Computed values

trigonal Er12Os7 intermetallic (P-3, no. 147) by r²SCAN -> ΔE_f -0.38 eV atom⁻¹
rhombohedral Ca2Sr3As2Te2 (R-3m, no. 166), neutral Te vacancy by r2SCAN+rVV10 -> vacancy-induced change in total magnetic moment 0.00 μ_B
orthorhombic Sn3O2Br2 (Cmcm, no. 63) by r2SCAN+rVV10 -> volume per atom 24.4 Å³ per atom
tetragonal TiTaReAu intermetallic (P4/nmm, no. 129) by PBEsol -> magnetization M 0.00 Bohr magnetons per atom
orthorhombic Ca3IrN (calcium iridium nitride) (Pnma, no. 62) by r²SCAN -> bulk elastic modulus 69 GPa
monoclinic OsSi23O48 (C2/m, no. 12) by r2SCAN0 -> volume per atom 7.8 Å³ per atom
monoclinic KNa3Ga4Te8 (potassium sodium gallium telluride) (Cc, no. 9) by HSE06 -> calculated electronic band gap 1.82 eV
tetragonal Lu3Ba4NaH6O6 (I4/mmm, no. 139) by r²SCAN -> calculated density 6.13 g/cc, cohesive energy of the solid 4.78 eV atom⁻¹
cubic WPd12 intermetallic (Im-3, no. 204), (110) surface plane by RPBE -> ΔE_O (RPBE) 0.59 eV, energy of adsorption of CO (GGA-RPBE) -1.48 eV, RPBE ΔΔE_ads (O − CO) 2.07 eV
monoclinic NdTm3S6 (neodymium thulium sulfide) (P21/m, no. 11) by r²SCAN -> modulus of rigidity (G) 39 GPa, elastic modulus 102 GPa
tetragonal Hf5Pd25Te8 (hafnium palladium telluride) (I4/m, no. 87) by r²SCAN -> ΔE_f -0.60 eV atom⁻¹
As6S5 (P1) by r2SCAN+rVV10 -> volume per atom 25.6 Å³ per atom
triclinic BeTh4Zr2Cl12 (beryllium thorium zirconium chloride) (P-1, no. 2) by r2SCAN+rVV10 -> ΔE_f -1.99 eV atom⁻¹
Sr2RhSn (Amm2) by r²SCAN -> volume per atom 31.1 Å³ per atom
orthorhombic Li2HgCl4 (lithium mercury chloride) (Imma, no. 74) by r2SCAN+rVV10 -> modulus of rigidity (G) 10 GPa, elastic modulus 28 GPa
orthorhombic Ta2NbVC4 (tantalum niobium vanadium carbide) (Pmmn, no. 59) by r²SCAN -> ΔE_f -0.61 eV atom⁻¹
tetragonal BaCa4S5 (barium calcium sulfide) (I4/mmm, no. 139) by r²SCAN -> ΔE_f -2.38 eV atom⁻¹
hexagonal Ti3WC4 (titanium tungsten carbide) (P63/mmc, no. 194), (10-10) surface plane by r²SCAN -> surface energy per unit area 2.54 J/m2
orthorhombic Cu2AsPS4 (Pmn21, no. 31) by r²SCAN -> magnetization M 0.00 Bohr magnetons per atom
rhombohedral Fe4AlSi3 (iron aluminum silicide) (R3, no. 146) by r²SCAN -> modulus of rigidity (G) 117 GPa, elastic modulus 288 GPa
Mg3Co (P63cm) by r²SCAN -> magnetization M 0.00 Bohr magnetons per atom
Rb2Na (P63/mmc) by r2SCAN+rVV10 -> volume per atom 72.3 Å³ per atom
orthorhombic CaYGaSe4 (calcium yttrium gallium selenide) (Pnma, no. 62) by HSE06 -> calculated E_g^dir 2.93 eV, calculated band gap including spin-orbit coupling 2.60 eV
rhombohedral Hg2CdZnTe4 (mercury cadmium zinc telluride) (R3m, no. 160) by r2SCAN+rVV10 -> calculated density 6.85 g/cc, energy relative to the most stable decomposition products 19 meV per atom, cohesive energy of the solid 2.14 eV atom⁻¹